DFT results

formula & case & theory & remark & result \\
\hline
amorphous-phase InGaZnO₄ & O atom (bonded to 2 Ga and 1 Zn; 3.91 Å from the defect) at interstitial H (charge -1; as a hydroxyl; nearest metals Ga at 2.5 Å, In at 2.7 Å, In at 2.9 Å, In at 2.9 Å and Zn at 3.0 Å) & LAK on r²SCAN geometries & such values missed their lab check; a learned potential made the glass; it may ionize in a larger cell; metals trap two of the electrons, and in HSE06 such forms are almost never as stable as charge +1; includes a lasting rearrangement of the glass & quadrupole coupling C_Q of ¹⁷O 5.37 MHz \\
amorphous In-Ga-O with In:Ga = 1:1 & O atom (bonded to 2 In and 2 Ga; 2.73 Å from the defect) at an O vacancy holding one H (charge +1; as H on metal; the missing O was bonded to 1 In and 2 Ga; nearest metals Ga at 1.8 Å, Ga at 2.2 Å, In at 2.5 Å, Ga at 2.8 Å and In at 3.6 Å) & LAK on r²SCAN geometries & such values missed their lab check; a learned potential made the glass & quadrupole coupling C_Q of ¹⁷O -2.89 MHz \\
amorphous In-Zn-O with In:Zn = 5:1 & O atom (bonded to 4 In at 2.15 to 2.26 Å), quenched structure 2, no defects & r²SCAN with semicore states & such values missed their lab check; a learned potential made the glass; the sign means little, as η is near 1 & quadrupole coupling C_Q of ¹⁷O -1.75 MHz \\
amorphous Ga-Zn-O with Ga:Zn = 1:1 & O atom (bonded to 2 Ga and 1 Zn; 2.53 Å from the defect) at an O vacancy holding one H (charge -1; as H on metal; the missing O was bonded to 2 Ga and 2 Zn; nearest metals Ga at 1.5 Å, Ga at 1.6 Å, Zn at 1.9 Å, Zn at 2.4 Å and Zn at 2.9 Å) & LAK on r²SCAN geometries & such values missed their lab check; a learned potential made the glass; metals trap two of the electrons, and in HSE06 such forms are almost never as stable as charge +1 & quadrupole coupling C_Q of ¹⁷O 5.25 MHz \\
amorphous In-Ga-Zn oxide (In:Ga:Zn = 2:1:1) & O atom (bonded to 1 In, 1 Ga and 2 Zn; 2.81 Å from the defect) at an O vacancy holding one H (charge +1; as H on metal; the missing O was bonded to 2 In and 2 Zn; nearest metals Zn at 2.0 Å, In at 2.2 Å, In at 2.2 Å, Zn at 2.5 Å and Zn at 3.5 Å) & r2SCAN & such values missed their lab check; a learned potential made the glass; the sign means little, as η is near 1 & quadrupole coupling C_Q of ¹⁷O -1.80 MHz; field-gradient asymmetry η 0.94 \\
amorphous In-Ga-O with In:Ga = 3:1 & O atom (bonded to 2 In and 1 Ga; 2.92 Å from the defect) at an O vacancy holding one H (charge -1; as H on metal; the missing O was bonded to 3 In and 1 Ga; nearest metals Ga at 1.3 Å, In at 1.7 Å, In at 2.6 Å, In at 2.6 Å and In at 3.7 Å) & HSE06 on r²SCAN geometries & such values missed their lab check; a learned potential made the glass; metals trap two of the electrons, and in HSE06 such forms are almost never as stable as charge +1 & quadrupole coupling C_Q of ¹⁷O 4.48 MHz \\
amorphous In-Ga-Zn oxide (In:Ga:Zn = 5:1:6) & O atom (bonded to 1 In and 2 Zn; 1.72 Å from the defect) at interstitial H (charge +1; as a hydroxyl; nearest metals In at 2.5 Å, In at 2.7 Å, In at 2.7 Å, Zn at 2.8 Å and Zn at 3.0 Å) & HSE06 on r²SCAN geometries & such values missed their lab check; a learned potential made the glass & quadrupole coupling C_Q of ¹⁷O 4.61 MHz \\
amorphous In-Ga-Zn-O (In:Ga:Zn = 1:3:2) & O atom (bonded to 1 In, 1 Ga and 2 Zn; 3.37 Å from the defect) at an O vacancy holding one H (charge +1; as H on metal; the missing O was bonded to 1 In and 2 Ga; nearest metals Ga at 1.8 Å, In at 2.1 Å, Ga at 2.8 Å, Ga at 3.2 Å and Ga at 3.2 Å) & HSE06 on r²SCAN geometries & such values missed their lab check; a learned potential made the glass & quadrupole coupling C_Q of ¹⁷O -3.05 MHz \\
amorphous In-Ga-Zn-O (In:Ga:Zn = 2:3:1) & O atom (bonded to 3 Ga and 1 Zn; 3.24 Å from the defect) at interstitial H (charge +1; as a hydroxyl; nearest metals Ga at 2.4 Å, In at 2.4 Å, Zn at 2.5 Å, Ga at 2.6 Å and Ga at 2.9 Å) & r2SCAN & such values missed their lab check; a learned potential made the glass & quadrupole coupling C_Q of ¹⁷O 2.39 MHz; field-gradient asymmetry η 0.76 \\
amorphous In-Zn-O with In:Zn = 1:2 & O atom (bonded to 3 In and 1 Zn; 3.08 Å from the defect) at an O vacancy (charge 0; the missing O was bonded to 2 In and 3 Zn; nearest metals Zn at 2.0 Å, In at 2.0 Å, Zn at 2.1 Å, In at 2.2 Å and Zn at 2.5 Å) & LAK on r²SCAN geometries & such values missed their lab check; a learned potential made the glass; it may ionize in a larger cell; the sign means little, as η is near 1 & quadrupole coupling C_Q of ¹⁷O -2.77 MHz \\
amorphous In2O3 & O atom (bonded to 3 In; 3.55 Å from the defect) at interstitial H (charge -1; as H on metal; nearest metals In at 2.0 Å, In at 2.0 Å, In at 2.6 Å, In at 2.8 Å and In at 3.4 Å) & HSE06 on r²SCAN geometries & such values missed their lab check; a learned potential made the glass; usually not the lowest form at this charge & quadrupole coupling C_Q of ¹⁷O 4.65 MHz \\
amorphous In-Ga-Zn-O (In:Ga:Zn = 1:1:4) & O atom (bonded to 1 In and 3 Zn; 3.59 Å from the defect) at an O vacancy (charge +2; the missing O was bonded to 1 In and 3 Zn; nearest metals In at 2.0 Å, Zn at 2.4 Å, Zn at 2.4 Å, Zn at 2.5 Å and Zn at 3.1 Å) & LAK on r²SCAN geometries & such values missed their lab check; a learned potential made the glass; the sign means little, as η is near 1 & quadrupole coupling C_Q of ¹⁷O 2.27 MHz \\